DFT results

## C10H6O4N4 [Fmmm]
HSE06 results
calculated energy band gap: 2.95 eV

## C4H5AgN4O3 [P21]
HSE06 results
calculated energy band gap: 3.30 eV

## Ba₃GaSe₄Cl [Pnma]
HSE06 results
calculated energy band gap: 3.70 eV

## Y₄Bi₃P [Cmmm]
HSE06 results
calculated energy band gap: 0.00 eV

## CaSeO4 [Cmce]
HSE06 results
calculated energy band gap: 5.88 eV

## BaHo₂PdO₅ [P4/mbm]
HSE06 results
remark: 4f levels left out
calculated energy band gap: 3.84 eV

## Sn₂TeS₆ [P-31m]
HSE06 results
calculated energy band gap: 1.38 eV

## Sr₂Ni₂Ge [R-3m]
r2SCAN+rVV10 results
calculated energy band gap: 0.00 eV

## Y₂RuPt₃Al₄ [P-4m2]
r²SCAN results
calculated energy band gap: 0.00 eV

## Ca3Ag3P [Cmcm]
HSE06 results
calculated energy band gap: 0.00 eV

## NaHoP₄O₁₂ [P2₁/c]
r²SCAN results
remark: 4f levels left out
calculated energy band gap: 6.52 eV

## Nb₂PtS₅ [C2/m]
HSE06 results
calculated energy band gap: 0.15 eV

## BaLa₃S₄ [P6₃/mmc]
HSE06 results
calculated energy band gap: 0.00 eV

## Sr₂InAlTe₅ [Cmc2₁]
r2SCAN+rVV10 results
calculated energy band gap: 0.92 eV

## Sr9Cr5O18 [Cmc21]
HSE06 results
calculated energy band gap: 2.04 eV

## PbPt(PO4)2 [C2/m]
HSE06 results
calculated energy band gap: 3.28 eV